H-terminated Si(001)-(2×1) under −1.5% biaxial strain, neutral Te atom on Si's site, surface supercell of 2.29 nm² | rev-vdW-DF2//r2SCAN+rVV10 (remark: r2SCAN+rVV10 missed its lab check) | segregation energy, layer 9 → top layer, referenced to ½ H₂ for the H released from that site, negative if favourable -1.55 eV